MgLiSb (space group P4/nmm), temperature: 900, bands: hse06, carriers: holes, doping: 19 / r2SCAN's bands fitted to HSE06's (with spin-orbit coupling) / band gap of the bands used, in HSE06 with spin-orbit coupling: 1.08 eV
V2MnO6 (space group C2/m), temperature: 300 / r2SCAN+U (remark: without scattering by spins) / lattice thermal conductivity in its best direction at 300 K by the Boltzmann equation in r2SCAN+U: 4.63 W/(m K) / mean lattice thermal conductivity with one isotope of each element at 300 K by the Boltzmann equation in r2SCAN+U: 3.15 W/(m K) / lattice thermal conductivity along a at 300 K by the Boltzmann equation in r2SCAN+U: 2.29 W/(m K) / lattice thermal conductivity along b at 300 K by the Boltzmann equation in r2SCAN+U: 4.63 W/(m K) / lattice thermal conductivity along c at 300 K by the Boltzmann equation in r2SCAN+U: 2.83 W/(m K)
PbGeAsO6 (space group P312) / G0W0 from r2SCAN / narrowing of the bands at the Fermi level by G0W0 from r2SCAN: -9 % / occupied bandwidth by G0W0 from r2SCAN: 9.97 eV / quasiparticle weight Z at the Fermi level by G0W0 from r2SCAN: 0.60
PrCuIn (space group P-62m) / r²SCAN / volume: 23 Å³ per atom